{"formula": "CdO (cadmium(II) oxide)", "sg": "R3m, no. 160", "xc": "HSE06", "theoretical smallest valence-to-conduction band gap at the same k-point [eV]": 1.067, "observed": "CdO (Fm-3m): smallest direct gap = 2.29 eV (polycrystal, optical, degenerate n-type, annealed at 1000 C, Burstein shifted, photocurrent spectroscopy)"}
{"formula": "Zn3Mg2S5", "sg": "R3m, no. 160", "xc": "HSE06", "theoretical smallest valence-to-conduction band gap at the same k-point [eV]": 3.578}
{"formula": "CaAl2O4 (monocalcium aluminate)", "sg": "P2_1/m, no. 11", "case": "ε_biax = +0.8% in the (001) plane", "xc": "r²SCAN", "theoretical smallest valence-to-conduction band gap at the same k-point [eV]": 5.886}
{"formula": "AgInTe2", "sg": "I-42m", "case": "+1% biaxial strain in the (110) plane", "xc": "DD-r2SCANH", "theoretical smallest valence-to-conduction band gap at the same k-point [eV]": 1.925, "observed": "unstrained AgInTe2 (I-42d): smallest direct gap = 1.12 eV (300 K, absorption)"}
{"formula": "Ag2MgSnCl6", "sg": "R3", "xc": "HSE06", "theoretical smallest valence-to-conduction band gap at the same k-point [eV]": 4.455, "hole effective mass m_h* harmonically averaged over directions [m_0]": 2.510, "Hill-averaged shear modulus G_H [GPa]": 9.02, "polycrystalline Young's modulus (Hill) [GPa]": 24.99, "elastic modulus C11 [GPa]": 53.71, "elastic modulus C12 [GPa]": 31.83}
{"formula": "ZnSn3O4", "sg": "Amm2, no. 38", "case": "ε_biax = -3% in the (001) plane, all other strains zero", "xc": "HSE06+D3", "theoretical smallest valence-to-conduction band gap at the same k-point [eV]": 2.583, "total energy per atom referenced to zero strain [meV/atom]": 19.87, "avg. in-plane stress (+ = tension) [GPa]": -6.173}
{"formula": "IrSF", "sg": "P3m1, no. 156", "xc": "evGW0@r2SCAN", "theoretical smallest valence-to-conduction band gap at the same k-point [eV]": 3.244}
{"formula": "Cd2MgO3", "sg": "P-3m1, no. 164", "case": "ε_biax = -0.75% in the (0001) plane", "xc": "M08-HX", "theoretical smallest valence-to-conduction band gap at the same k-point [eV]": 5.370}
{"formula": "HgK2Br3Cl", "sg": "Cm, no. 8", "xc": "r2SCAN+SOC", "theoretical smallest valence-to-conduction band gap at the same k-point [eV]": 2.709}
{"formula": "TlKO2", "sg": "P6_3/mmc, no. 194", "xc": "B1WC", "theoretical smallest valence-to-conduction band gap at the same k-point [eV]": 2.075}
{"formula": "SrO2 (strontium peroxide)", "sg": "Cmcm, no. 63", "xc": "DD-r2SCANH", "theoretical smallest valence-to-conduction band gap at the same k-point [eV]": 6.987}
{"formula": "NaKS", "sg": "Pnma, no. 62", "case": "constrained to the KCuS lattice", "xc": "HSE06", "theoretical smallest valence-to-conduction band gap at the same k-point [eV]": 2.741}